When an O atom (bonded to Ti of the surface) of reacted N2O (split into N2 (on Ti) and O (on Ti)) on bare TiN(100) (coverage 0.86 per nm²) is calculated with r2SCAN ΔSCF on r2SCAN+rVV10 geometries (remark: its lab check passed, but had no case like this; other products may be lower), the core-level O 1s binding energy (from the Fermi level, calibrated to one measured line) is 528.95 eV.
When the O atom (of those within 4 Å) whose 1s level changes most at an O vacancy (charge 0) in amorphous In-Ga-Zn oxide (In:Ga:Zn = 1:3:6) is calculated with r2SCAN with half a core hole (remark: such values missed their lab check; a learned potential made the glass; some sites may ionize in a larger cell; some sites include a lasting rearrangement of the glass), the onset of the O K-edge absorption (where the cross-section reaches 0.25 Mb, with 1 eV broadening, calibrated to ZnO's measured peak, mean over 17 sites) is 531.79 eV, the onset of the O K-edge absorption (where the cross-section reaches 0.25 Mb, with 1 eV broadening, calibrated to ZnO's measured peak, lowest of 17 sites) is 530.51 eV, the onset of the O K-edge absorption (where the cross-section reaches 0.25 Mb, with 1 eV broadening, calibrated to ZnO's measured peak, highest of 17 sites) is 533.02 eV, the scatter (1σ) of the onset of the O K-edge absorption (over 17 sites) is 0.69 eV, the onset of the O K-edge absorption (where the cross-section reaches 0.25 Mb, with 1 eV broadening, calibrated to ZnO's measured peak, mean over the 3 sites where it's bonded to 2 Ga and 1 Zn) is 532.42 eV and the onset of the O K-edge absorption (where the cross-section reaches 0.25 Mb, with 1 eV broadening, calibrated to ZnO's measured peak, mean over the 6 sites where it's bonded to 1 Ga and 3 Zn) is 531.96 eV.
When a Zn atom (bonded to 4 O at 1.86 to 2.12 Å) in amorphous phase of InGaZnO₄ (3 K/ps quench) (defect-free, quenched sample 1) is calculated with r2SCAN with semicore states (remark: such values missed their lab check; a learned potential made the glass), the quadrupole coupling C_Q of ⁶⁷Zn is 34.3 MHz.
We ran a collision-limit estimate on r2SCAN-D4//PBE0-D3(BJ) on the gas-phase reaction TiMe(NMe2)3 → Ti(NMe2)3 + Me (remark: not checked against measurements) and found that its log10 of an upper bound on the high-pressure rate constant in s⁻¹ (200 °C) is -11.2, its log10 of an upper bound on the high-pressure rate constant in s⁻¹ (300 °C) is -6.1 and its log10 of an upper bound on the high-pressure rate constant in s⁻¹ (400 °C) is -2.5.
When gaseous ClO3⁻ (singlet, anion of: chlorine trioxide) is calculated with ωB97X-D3(BJ), the Hirshfeld charge on the Cl atom is 0.36 e and the Hirshfeld charge on each O atom is -0.45 e.
We ran LAK on r2SCAN geometries on an O atom (bonded to 1 In and 2 Ga at 1.82 to 2.12 Å) in amorphous InGaZnO_x (In/Ga/Zn molar ratio 1/3/2) (defect-free, quenched sample 1) (remark: such values missed their lab check; a learned potential made the glass) and found that its quadrupole coupling C_Q of ¹⁷O is 3.99 MHz.
We ran ωB97M-V//r2SCAN+rVV10 on the reaction O-H* + RuCp2 → O-Ru(C5H5)* + CpH (RuCp2 = bis(cyclopentadienyl)ruthenium) on amorphous SiO₂ surface bearing 4.1 OH groups per nm² (1.45 nm² cell) (remark: r2SCAN+rVV10 missed its lab check on barriers; one patch of a glass that a learned potential made; the adsorbed and transition states count from slightly different forms of the surface; the reference surface relaxed to a lower form; the slab has a lower form) and found that its activation barrier (from the adsorbed state) is 1.87 eV.
We ran ωB97M-V//ωB97X-D3(BJ) on the gas-phase ion-pair formation e⁻ + ZrCp(OH) → ZrCp⁺ + OH⁻ + e⁻ (remark: not checked against measurements) and found that its thermochemical threshold energy at 0 K is 9.32 eV.
We ran DD-r2SCAN on Vac_Zr in HZO (Pc) (net spin 1 μB at charge -3 and 0 μB at charge -4, in a metastable form at charge -4) (remark: one charge is never the lowest (negative U); the host also self-traps holes; such values missed their lab check) and found that its vertical emission energy if radiative (hole capture at charge -4) is 0.71 eV and its vertical photoionization energy (hole release from charge -3) is 3.99 eV.
When the aqueous reaction in which water, with the aid of HF, breaks the Si-Br bond on post-halogen-etch silicon (modeled as the cluster SiH(SiH₃)₂-Br) (3 further explicit waters, etchant at 1 mol/L, an alternative to the lowest path found, direct path with no adduct) is calculated with ωB97M-V/C-PCM//B3LYP-D4 (remark: this method missed its lab check), the Gibbs energy barrier at 25 °C (largest rise from the reactants or any minimum reached first) is 47.2 kJ/mol.
We ran DFT (LDA) on a perovskite cell of 8 BaTiO₃ units with 2 of its titanium atoms replaced by zirconium (one quasi-random cell, stress-free, space group Cm, pseudocubic axes a ≤ b ≤ c, single domain at 0 K and fixed strain) (remark: the same calculation in r2SCAN+rVV10 missed its lab check; the cell is polar, so this may be a frozen ferroelectric's response) and found that its lowest principal static permittivity is 28.5, its middle principal static permittivity is 58.1 and its highest principal static permittivity is 64.6.
When gaseous RuF(CO)4⁺ (cation of: tetracarbonylfluororuthenium) is calculated with ωB97M-V//ωB97X-D3(BJ), the ground-state spin multiplicity is 1.
When the gas-phase reaction SiH(CH3)3 → Si(CH3)2 + CH4 is calculated with r2SCAN+rVV10//PBE0-D3(BJ) (remark: not checked against measurements), the reaction enthalpy at 298 K is 236.9 kJ/mol.
We ran optB88-vdW//r2SCAN+rVV10 on HfCl4 adsorbed on a full inhibitor layer of butyltrihydroxysilane (bound by Si(nBu)(OH)3 + NH2* → SiC4H11O3* + NH3; 3.4 per nm²), less one molecule per cell, on NH₂/NH-terminated amorphous Si₃N₄ (4.3 NH₂/nm², 4.3 NH/nm²) (1.16 nm² cell) (remark: not checked against measurements; one patch of a glass that a learned potential made; the reference layer relaxed to a lower form; the slab has a lower form) and found that its molecular adsorption energy (negative if bound) is -1.74 eV.
We ran ωB97M-V//ωB97X-D3(BJ) on anion dissociation (CFBrI⁻ → CFI⁻ + Br, gas phase) (remark: not checked against measurements) and found that its dissociation energy at 0 K is 2.80 eV.
We ran RPBE-D3//r2SCAN+rVV10 on WCl₆ on fluorinated m-HfO₂(1̄11), surface F density 18.3 × 10¹⁴ cm⁻² (coverage 0.76 per nm², intact) (remark: not checked against measurements; the surface is metastable, as it has a lower form) and found that its adsorption energy (negative if bound) is -0.44 eV.